Calculated properties

When Sc substituting for Al at the 180° domain wall on (21-30) in wurtzite AlN (charge state 0, one defect per 81 Å² of an IDB* kinked every 2½ cells, wall step displacing the kinks, -2% biaxial strain perpendicular to the polarization) is calculated with r²SCAN+rVV10 (remark: not checked against measurements), the barrier for the wall to step through the defect (easier direction) is 1.074 eV, the barrier for the wall to step through the defect (harder direction) is 1.090 eV, the highest overall climb for the wall to pass the defect (easier direction) is 1.365 eV, the highest overall climb for the wall to pass the defect (harder direction) is 1.384 eV and the barrier for the same area of wall without the defect is 1.251 eV.
We ran HSE06 on r²SCAN+rVV10 geometries on N in place of O at the 180° domain wall on (100) in polar orthorhombic (Pca21) Hf0.5Zr0.5O2 (with the tetragonal pattern kept and the polar layers in register, cations ordered in planes that alternate along c, charge -1, defect at (0.25, 0.25, 0.25) of the non-polar parent's cell, 4-fold O site, one defect per 51 Å² of wall, wall moving with oxygen staying in its cation tetrahedron) (remark: not checked against measurements; the fixed cell favours places midway through a step; depends on the cell's width; uncorrected for its images' field, which can attract the wall) and found that its barrier for the wall to step through the defect (easier direction) is 0.328 eV, its barrier for the wall to step through the defect (harder direction) is 0.339 eV, its highest overall climb for the wall to pass the defect (easier direction) is 0.399 eV and its highest overall climb for the wall to pass the defect (harder direction) is 0.414 eV.
When La in place of Hf paired with a vacancy of O at the 180° domain wall on (010) in polar orthorhombic (Pca21) HfO2 (with the tetragonal pattern reversed and the polar layers in register, which is locally Pbca, charge +1, defect at (0, 0, 0) and (-0.25, -0.25, -0.25) of the non-polar parent's cell, 3-fold O site, one defect per 53 Å² of wall, wall moving with oxygen crossing the cation plane) is calculated with PBEsol on r²SCAN+rVV10 geometries (remark: not checked against measurements; the defect changes its form as the wall passes; a layer can be half reversed, so the wall's places are only nominal; uncorrected for its images' field, which can attract the wall), the barrier for the wall to step through the defect (easier direction) is 0.661 eV, the barrier for the wall to step through the defect (harder direction) is 1.728 eV, the highest overall climb for the wall to pass the defect (easier direction) is 0.908 eV and the highest overall climb for the wall to pass the defect (harder direction) is 1.955 eV.
We ran HSE06 on r²SCAN+rVV10 geometries on an O-site vacancy at the (010)-plane 180° domain wall in Pca2₁ orthorhombic HfO₂ (tetragonal order parameter of opposite sign on the two sides, polar layers in registry, local Pbca stacking, charge q = 0, defect at (0.25, 0.75, 0.25) referred to the nonpolar parent cell, O site (CN 3), 53 Å² of wall per defect, wall moves by O shifting across the cation plane) (remark: not checked against measurements) and found that its barrier for the wall to step through the defect (easier direction) is 0.839 eV, its barrier for the wall to step through the defect (harder direction) is 0.891 eV, its highest overall climb for the wall to pass the defect (easier direction) is 0.971 eV, its highest overall climb for the wall to pass the defect (harder direction) is 0.984 eV and its barrier for the same area of wall without the defect is 0.930 eV.
We ran LDA on r²SCAN+rVV10 geometries on Zr impurity replacing Hf at the 180° DW on (010) in the polar o-phase (Pca2_1) of HfO₂ (no sign change of the tetragonal X2⁻ mode, polar layers in register, net charge 0, defect at fractional position (0, 0, 0) of the nonpolar parent, wall area 53 Å² per defect, wall migration by the shift-inside path (O stays in its cation tetrahedron)) (remark: not checked against measurements) and found that its barrier for the wall to step through the defect (easier direction) is 0.150 eV, its barrier for the wall to step through the defect (harder direction) is 0.185 eV, its highest overall climb for the wall to pass the defect (easier direction) is 0.218 eV, its highest overall climb for the wall to pass the defect (harder direction) is 0.223 eV and its barrier for the same area of wall without the defect is 0.191 eV.
When an O vacancy at the 180° domain wall on (100) in tetragonal PbTiO₃ (strained to match SrTiO₃ in a and b, defect carrying charge +2 at (0.5, 0.5, 0) in units of the non-polar parent's lattice vectors, sheet density of one defect per 65 Å² of wall, wall translated with a flat profile) is calculated with HSE06 on r²SCAN+rVV10 geometries (remark: not checked against measurements; the defect partly reverses its neighbours; uncorrected for its images' field, which can attract the wall; may not be converged with the cell's length), the barrier for the wall to step through the defect (easier direction) is 0.253 eV, the barrier for the wall to step through the defect (harder direction) is 0.253 eV, the highest overall climb for the wall to pass the defect (easier direction) is 0.683 eV and the highest overall climb for the wall to pass the defect (harder direction) is 0.687 eV.
When silver on the lithium sublattice at the 180-degree (11-20) domain wall in R3c-phase LiNbO₃ (Y-wall, charge state 0, defect site (0.25, 0.25, 0.25) in rhombohedral coordinates of the non-polar reference structure, 82 Å² wall area per defect) is calculated with r²SCAN+rVV10 (remark: not checked against measurements), the barrier for the wall to step through the defect (easier direction) is 0.071 eV, the barrier for the wall to step through the defect (harder direction) is 0.172 eV, the highest overall climb for the wall to pass the defect (easier direction) is 0.328 eV, the highest overall climb for the wall to pass the defect (harder direction) is 0.328 eV and the barrier for the same area of wall without the defect is 0.212 eV.
We ran r²SCAN+rVV10 on Si impurity replacing Hf at the 180° DW on (110) in the polar o-phase (Pca2_1) of Hf₀.₅Zr₀.₅O₂ (with the tetragonal pattern reversed and the polar layers in register, cations ordered in planes that alternate along c, charge 0, defect at (0.5, 0.5, 0) of the non-polar parent's cell, one defect per 74 Å² of wall, wall moving with oxygen crossing the cation plane) (remark: not checked against measurements; depends on the cell's width; a well on the path isn't counted) and found that its barrier for the wall to step through the defect (easier direction) is 0.320 eV, its barrier for the wall to step through the defect (harder direction) is 0.574 eV, its highest overall climb for the wall to pass the defect (easier direction) is 0.620 eV and its highest overall climb for the wall to pass the defect (harder direction) is 0.953 eV.
We ran PBEsol on r²SCAN+rVV10 geometries on Y in place of Hf at the 180° domain wall on (110) in polar orthorhombic (Pca21) Hf0.5Zr0.5O2 (with the tetragonal pattern reversed and the polar layers in register, cations ordered in planes that alternate along c, charge -1, defect at (0.5, 0.5, 0) of the non-polar parent's cell, one defect per 74 Å² of wall, wall moving with oxygen crossing the cation plane) (remark: not checked against measurements; depends on the cell's width; uncorrected for its images' field, which can attract the wall) and found that its barrier for the wall to step through the defect (easier direction) is 0.200 eV, its barrier for the wall to step through the defect (harder direction) is 0.352 eV, its highest overall climb for the wall to pass the defect (easier direction) is 0.370 eV and its highest overall climb for the wall to pass the defect (harder direction) is 0.384 eV.
When B in place of Al at the 180° domain wall on (10-10) in wurtzite AlN (the zigzag inversion boundary IDB*, at -2% biaxial strain across the polar axis, charge 0, one defect per 92 Å² of wall, wall moving held flat) is calculated with PBEsol on r²SCAN+rVV10 geometries (remark: not checked against measurements), the barrier for the wall to step through the defect (easier direction) is 3.238 eV, the barrier for the wall to step through the defect (harder direction) is 3.326 eV, the highest overall climb for the wall to pass the defect (easier direction) is 3.777 eV, the highest overall climb for the wall to pass the defect (harder direction) is 3.777 eV and the barrier for the same area of wall without the defect is 3.561 eV.
We ran PBEsol on r²SCAN+rVV10 geometries on silicon replacing hafnium paired with a vacancy of oxygen at the 180-degree domain wall on (010) in polar orthorhombic (Pca21) HfO₂ (tetragonal distortion in antiphase across a Pbca-like boundary, polar layers not offset, net charge 0, pair at nonpolar parent coordinates (0, 0, 0) and (0.25, -0.25, 0.25), O site of coordination number 3, 53 Å² of boundary per pair, boundary motion with O traversing the cation plane) (remark: not checked against measurements) and found that its barrier for the wall to step through the defect (easier direction) is 0.406 eV, its barrier for the wall to step through the defect (harder direction) is 0.856 eV, its highest overall climb for the wall to pass the defect (easier direction) is 1.457 eV, its highest overall climb for the wall to pass the defect (harder direction) is 1.531 eV and its barrier for the same area of wall without the defect is 0.806 eV.
We ran r²SCAN+rVV10 on Y substituting for Al at the 180° domain wall on (21-30) in wurtzite AlN (charge state 0, one defect per 82 Å² of an IDB* kinked every 2½ cells, wall step displacing the kinks, +2% biaxial strain perpendicular to the polarization) (remark: not checked against measurements) and found that its barrier for the wall to step through the defect (easier direction) is 0.632 eV, its barrier for the wall to step through the defect (harder direction) is 0.655 eV, its highest overall climb for the wall to pass the defect (easier direction) is 0.992 eV, its highest overall climb for the wall to pass the defect (harder direction) is 1.058 eV and its barrier for the same area of wall without the defect is 0.835 eV.
We ran r²SCAN on r²SCAN+rVV10 geometries on N impurity replacing O at the 180° DW on (010) in the polar o-phase (Pca2_1) of HfO₂ (with the tetragonal pattern reversed and the polar layers in register, which is locally Pbca, at +1% biaxial strain across the polar axis, charge -1, defect at (0.25, 0.25, 0.25) of the non-polar parent's cell, 4-fold O site, one defect per 53 Å² of wall, wall moving with oxygen crossing the cation plane) (remark: not checked against measurements; uncorrected for its images' field, which can attract the wall) and found that its barrier for the wall to step through the defect (easier direction) is 0.919 eV, its barrier for the wall to step through the defect (harder direction) is 0.938 eV, its highest overall climb for the wall to pass the defect (easier direction) is 0.989 eV and its highest overall climb for the wall to pass the defect (harder direction) is 1.010 eV.
We ran LDA on r²SCAN+rVV10 geometries on Sc in place of Hf paired with a vacancy of O at the 180° domain wall on (010) in polar orthorhombic (Pca21) Hf0.5Zr0.5O2 (with the tetragonal pattern reversed and the polar layers in register, which is locally Pbca, cations ordered in planes that alternate along c, charge +1, defect at (0, 0, 0) and (0.25, -0.25, 0.25) of the non-polar parent's cell, 3-fold O site, one defect per 53 Å² of wall, wall moving with oxygen crossing the cation plane) (remark: not checked against measurements; uncorrected for its images' field, which can attract the wall) and found that its barrier for the wall to step through the defect (easier direction) is 0.885 eV, its barrier for the wall to step through the defect (harder direction) is 0.970 eV, its highest overall climb for the wall to pass the defect (easier direction) is 0.966 eV and its highest overall climb for the wall to pass the defect (harder direction) is 0.970 eV.
We ran LDA on r²SCAN+rVV10 geometries on an O-site vacancy at the (010)-plane 180° domain wall in Pca2₁ orthorhombic Hf₀.₅Zr₀.₅O₂ (unreversed tetragonal mode, in-register polar layers, c-layered cations, q = 0, O site (CN = 3) at nonpolar parent position (0.25, 0.75, 0.25), ADW = 53 Å² per defect, DW motion via intra-tetrahedral O displacement) (remark: not checked against measurements) and found that its barrier for the wall to step through the defect (easier direction) is 0.031 eV, its barrier for the wall to step through the defect (harder direction) is 0.037 eV, its highest overall climb for the wall to pass the defect (easier direction) is 0.133 eV, its highest overall climb for the wall to pass the defect (harder direction) is 0.140 eV and its barrier for the same area of wall without the defect is 0.080 eV.